Task: estimate the CCSD(T)//ωB97X-D3(BJ) result for the gas-phase dissociation GeMe(CF3) → Ge(CF3) + CH3 (remark: not checked against measurements).
Answer: bond dissociation energy D_0 2.83 eV

Task: estimate the r²SCAN result for P$_\text{Al}$ in alpha-Al$_{2}$O$_{3}$ (R-3c).
Answer: net atomic charge of P from Bader analysis, defect charge state +2 3.73 e, net atomic charge of P from Bader analysis, defect charge state 0 2.16 e, net atomic charge of P from Bader analysis, defect charge state -1 1.23 e, net atomic charge of P from Bader analysis, defect charge state -2 0.56 e and net atomic charge of P from Bader analysis, defect charge state -4 -0.78 e

Q: What does ωB97M-V//ωB97X-D3(BJ) give for the gas-phase dissociative ionization e⁻ + GeHMeCl2 → GeHMeCl⁺ + Cl + 2 e⁻ (remark: not checked against measurements)?
A: The thermochemical threshold at 0 K is 11.56 eV.

Task: estimate the PBE0-D3(BJ) result for the gas-phase reaction InMe2Cl + NH3 → InMeCl(NH2) + CH4 (remark: not checked against measurements; the barrier from the reactants' complex may be much higher).
Answer: one-step activation enthalpy at 298 K relative to the separated reactants 75.7 kJ/mol and activation entropy ΔS‡ at 298 K and 1 bar, elementary step, referenced to the isolated reactants -144 J/(mol K)